Calculations on GaK7As2 (space group Immm, orthorhombic) with r2SCAN meta-GGA yield a theoretical density of 1.53 g/cm3.
With r2SCAN meta-GGA, we obtain for Zn2SrSb2 (space group P-3m1, trigonal) a theoretical density of 5.63 g/cm3, a decomposition energy (negative if stable) of -41 meV per atom, a crystal binding energy relative to isolated atoms of 2.57 eV per atom and a DOS(EF) of 0.01 per eV per atom.
Calculations on NbTe5 (space group Cmcm) with vdW-DF-cx yield a theoretical density of 6.75 g/cm3, a decomposition energy (negative if stable) of 65 meV per atom and a DOS(EF) of 0.55 per eV per atom.
Calculations on AlGaSi2As2 (space group P6_3mc, hexagonal) with r2SCAN+rVV10 yield a theoretical density of 3.84 g/cm3, a decomposition energy (negative if stable) of 68 meV per atom and a crystal binding energy relative to isolated atoms of 4.04 eV per atom.
With r2SCAN+D4, we obtain for B2OS2 (space group P-3m1, trigonal) a theoretical density of 2.61 g/cm3 and a decomposition energy (negative if stable) of 31 meV per atom.
Calculations on PdTb2BaO5 (space group Pnma, orthorhombic) with r2SCAN meta-GGA yield a theoretical density of 8.17 g/cm3 and a decomposition energy (negative if stable) of 23 meV per atom.
Calculations on CuSi4O8N2Cl (space group P2_1/m, monoclinic) with r2SCAN+rVV10 yield a theoretical density of 2.51 g/cm3, a decomposition energy (negative if stable) of 74 meV per atom and a crystal binding energy relative to isolated atoms of 5.87 eV per atom.
With r2SCAN meta-GGA, we obtain for Cu7Ge2 (space group P-62m, hexagonal) a theoretical density of 8.70 g/cm3, a decomposition energy (negative if stable) of 87 meV per atom, a crystal binding energy relative to isolated atoms of 3.80 eV per atom and a DOS(EF) of 0.25 per eV per atom.
Calculations on In4Rh3Ru (space group R3, rhombohedral) with r2SCAN+rVV10 yield a theoretical density of 10.69 g/cm3, a decomposition energy (negative if stable) of 195 meV per atom, a crystal binding energy relative to isolated atoms of 4.59 eV per atom and a DOS(EF) of 0.70 per eV per atom.
Calculations on InAs7Se12 (space group Pc, monoclinic) with r2SCAN+rVV10 yield a theoretical density of 5.25 g/cm3 and a crystal binding energy relative to isolated atoms of 2.99 eV per atom.
Calculations on AgInSnSe4 (space group I-4) with r2SCAN+rVV10 yield a theoretical density of 5.61 g/cm3, a decomposition energy (negative if stable) of 6 meV per atom and a crystal binding energy relative to isolated atoms of 3.34 eV per atom.
With r2SCAN+rVV10, we obtain for K2NiP2 (space group Cmcm) a theoretical density of 2.77 g/cm3, a decomposition energy (negative if stable) of -31 meV per atom and a crystal binding energy relative to isolated atoms of 3.35 eV per atom.
With r2SCAN meta-GGA, we obtain for NbB2 (space group I4_1/amd, tetragonal) a theoretical density of 6.88 g/cm3, a decomposition energy (negative if stable) of 19 meV per atom, a crystal binding energy relative to isolated atoms of 7.01 eV per atom and a DOS(EF) of 0.33 per eV per atom. Measurements on NbB2 (P6/mmm) find a cohesive energy of 480.3 kcal/mol (derived from the formation enthalpy). Measurements on NbB2 (hexagonal, P6/mmm) find a density of 6.97 g/cm³.
Calculations on Tc6MoN (space group R-3, rhombohedral) with r2SCAN meta-GGA yield a theoretical density of 10.84 g/cm3, a decomposition energy (negative if stable) of 111 meV per atom, a crystal binding energy relative to isolated atoms of 6.02 eV per atom and a DOS(EF) of 0.93 per eV per atom.
Calculations on VTiC2 (space group Pmmn, orthorhombic) with DFT (PBEsol) yield a theoretical density of 5.50 g/cm3, a decomposition energy (negative if stable) of 32 meV per atom and a DOS(EF) of 0.42 per eV per atom.
Calculations on TaRu3C (space group Pm-3m) with revTPSS yield a theoretical density of 12.76 g/cm3 and a DOS(EF) of 0.66 per eV per atom.